Calculated properties

With PBEsol on HSE06 geometries, we obtain for a Mg substitutional on Ga neighboring an O substitutional on P in 3C-gallium monophosphide (charge -1, spin 1/2, about Cs symmetry, nucleus: Ga with 3 P at 2.36 to 2.38 Å, with the most spin) a net spin on the atom (in its Voronoi cell) of 0.344 electrons. Calculations on S bound to the N vacancy in tantalum(III) nitride (space group P-6m2, No. 187) (sulfur with 6 Ta and 8 N in its coordination shell) with DFT (r2SCAN) yield a vibrational energy ħω of S in the fixed host (lowest of three modes) of 61 meV, a vibrational energy ħω of S in the fixed host (middle of three modes) of 61 meV and a vibrational energy ħω of S in the fixed host (highest of three modes) of 64 meV. Calculations on a Ga atom (bonded to 6 O; 3.67 Å from the defect) at interstitial H (charge -1; as a hydroxyl; nearest metals Ga at 2.4 Å, In at 2.7 Å, Ga at 3.0 Å, Ga at 3.3 Å and Ga at 3.4 Å) in amorphous indium gallium zinc oxide with an atomic ratio of In:Ga:Zn = 1:4:1 with DFT (r2SCAN) (remark: not checked against measurements; a learned potential made the glass; metals trap two of the electrons, and in HSE06 such forms are almost never as stable as charge +1; includes a lasting rearrangement of the glass; without the cell's charged background, about 0.2 eV higher per unit of positive charge; with the core hole its sign may differ) yield an initial-state Ga 1s binding-energy shift (relative to its element's mean in the defect-free film) of -0.15 eV and an initial-state Ga 1s binding-energy shift (relative to the same atom without the defect) of 0.02 eV. Calculations on a Ge atom (bonded to 2 Si at 2.40 to 2.41 Å and 2 Ge at 2.43 to 2.44 Å; 3.9 Å from the defect's centre; 4.9 Å into the Si0.5Ge0.5 from the interface) at a Si vacancy (charge -1; spin moment 1 μB; 2.1 Å into the Si0.5Ge0.5 from the interface) in a stack of fully strained Si0.5Ge0.5 on Si(001) with PBEsol ΔSCF on HSE06 geometries (remark: atoms' shifts narrowly missed their lab check; one small model of the interface; the mean of any spin-split line) yield a core-level Ge 2p binding-energy shift (relative to the mean line inside the Si0.5Ge0.5 without the defect) of -0.26 eV.